Formula, System, Theory, Remark, "Change in transition-state energy from the clean surface, with both energies relative to the gas [eV]"
the reaction H2O* → OH* + H* on Ru(10-15) precovered with 1.8 (EtCp) per nm², 1.69 nm² cell, r2SCAN+rVV10//rev-vdW-DF2, the same calculation in rev-vdW-DF2 missed its lab check on clean surfaces' barriers; the clean surface's cell may differ in width, 0.26
CH₃CH(CH₃)OH* → CH₃C(CH₃)OH* + H* step on an Rh(111) slab with 2.5 Me-amd per nm² already adsorbed, "1.57 nm² cell, Me-amd: N,N'-dimethylacetamidinate", r2SCAN+rVV10//rev-vdW-DF2, the same calculation in rev-vdW-DF2 missed its lab check on clean surfaces' barriers; the slab's lower magnetic state isn't used; it binds differently on the clean surface; the clean surface's cell may differ in width, 0.30
(CH₃)₂NNH₂* dissociation to N(CH₃)₂* + NH₂* on Mo(110) with 2.3 acac/nm² preadsorbed, "1.75 nm² cell, acac: acetylacetonate", rev-vdW-DF2, this method missed its lab check on clean surfaces' barriers; the layer has a lower arrangement that the search missed; the clean surface's cell may differ in width, 0.69
reaction Ir(CH2CHCHCH2)(Cp)* → Ir(CH2CHCCH2)(Cp)* + H* on Ir(111) precovered with 5.6 NH per nm², 1.61 nm² cell, optB88-vdW//rev-vdW-DF2, "the same calculation in rev-vdW-DF2 missed its lab check on clean surfaces' barriers; the layer has a lower arrangement that the search missed; counts from the reactant's rearranged layer; the top may be too high, as its layer is in a higher form than the reactant's; the search may have missed a lower arrangement of the layer; it binds differently on the clean surface", 0.91